Computed values

MS0 gives a neutral Ag vacancy in AgNi4Zr [F-43m] (supercell size: 24 atoms) a density of states within about 0.4 eV of the Fermi level of 0.692 states/eV per atom.

PBEsol predicts that neutral O at an interstitial site in Mo4Ta [I4/mmm] (supercell size: 25 atoms) (remark: doubtful: the cell isn't fully relaxed) has a density of states within about 0.4 eV of the Fermi level of 0.534 states/eV per atom.

N12 gives CuPdBaSb2 [P4/nmm] a density of states within about 0.4 eV of the Fermi level of 0.409 states/eV per atom.

r2SCAN+SOC predicts that MoW2Pt6Cu3 [Cmmm] has a density of states within about 0.4 eV of the Fermi level of 0.494 states/eV per atom.